Calculated properties

r2SCAN+rVV10 gives BaPd2In2 (P21/m) a formation energy of -0.67 eV/atom.
r2SCAN+rVV10, from the Fermi surface gives Sr4Se3 (strontium selenide) (R-3m) a mean plasma frequency of 1.09 eV.
r2SCAN+DMFT at 600 K with no U on the anions, paramagnetic, from the conductivity under 0.5 eV predicts that YReO4 (yttrium rhenium oxide) (Cmcm) (double counting: following, bands: r2scan, kelvin: 600, wavelength: 633) has a plasma energy of the conductivity under 0.5 eV by DMFT of 3.47 eV.
r2SCAN+rVV10 predicts that tetragonal thallium indium diselenide (I4/mcm) has a static dielectric constant of 29.1.
r2SCAN gives the (02-1) surface of Ni7PtGe8 (P-1) (no spin) a work function of 4.93 eV.
strained cells' stresses (r2SCAN) predicts that K2PbIn2O6 (potassium lead indium oxide) (C2/m) has a longitudinal modulus, as AMSET was given it of 125 GPa.
Boltzmann equation in the hybrid HSE06 gives NaAlSe2 (sodium aluminum selenide) (I4/mcm) (temperature: 300) a mean width of the phonons, as a share of their frequency, at 300 K by the Boltzmann equation in HSE06 of 12.00 %.
PBEsol predicts that the Zr-Nb-Pt compound ZrNbPt6 (P4/mmm) has a shear modulus of 104 GPa and a Young's modulus of 277 GPa.